DFT results

* amorphous In-Zn oxide (In:Zn = 1:3), 81 O atoms, defect-free, quenched sample 7: DFT (r2SCAN) (remark: not checked against measurements; a learned potential made the glass) initial-state ΔBE(O 1s), avg. of the 14 atoms bonded to 2 In + 2 Zn vs. avg. of all O 0.17 eV, initial-state ΔBE(O 1s), avg. of the 8 atoms bonded to 3 In + 1 Zn vs. avg. of all O -0.10 eV, initial-state ΔBE(O 1s), avg. of the 4 atoms bonded to 1 In + 2 Zn vs. avg. of all O -0.39 eV, initial-state ΔBE(O 1s), avg. of the 33 atoms bonded to 1 In + 3 Zn vs. avg. of all O 0.04 eV, initial-state O 1s core-level shift (CLS) from the mean binding energy of all O sites, averaged over the 17 with 4 Zn nearest neighbours 0.00 eV
* amorphous In-Ga oxide (In:Ga = 2:1), 12 O atoms (those within 4 Å of the defect) at an O vacancy (charge 0; the missing O was bonded to 2 In and 2 Ga; nearest metals Ga at 1.6 Å, In at 2.1 Å, Ga at 2.2 Å, In at 2.4 Å and Ga at 3.4 Å): DFT (r2SCAN) (remark: not checked against measurements; a learned potential made the glass; the structure isn't a minimum in HSE06) average initial-state O 1s BE shift vs. the same atoms in the defect-free cell 0.07 eV
* amorphous Ga-Zn-O with Ga:Zn = 1:2, 12 non-hydroxyl O atoms (those within 4 Å of the defect) at interstitial H (charge +1; as a hydroxyl; nearest metals Ga at 2.4 Å, Zn at 2.5 Å, Zn at 2.5 Å, Zn at 2.7 Å and Zn at 2.7 Å): DFT (r2SCAN) (remark: not checked against measurements; a learned potential made the glass; includes a lasting rearrangement of the glass; without the cell's charged background, about 0.2 eV higher per unit of positive charge) average initial-state O 1s BE shift vs. the same atoms in the defect-free cell -0.04 eV
* amorphous In-Ga-Zn oxide (In:Ga:Zn = 3:1:2), 12 O atoms (those within 4 Å of the defect) at an O vacancy (charge +2; the missing O was bonded to 2 In, 1 Ga and 1 Zn; nearest metals In at 2.0 Å, Ga at 2.1 Å, In at 2.6 Å, Zn at 2.8 Å and Zn at 3.2 Å): DFT (r2SCAN) (remark: not checked against measurements; a learned potential made the glass; includes a lasting rearrangement of the glass; without the cell's charged background, about 0.2 eV higher per unit of positive charge) average initial-state O 1s BE shift vs. the same atoms in the defect-free cell 0.35 eV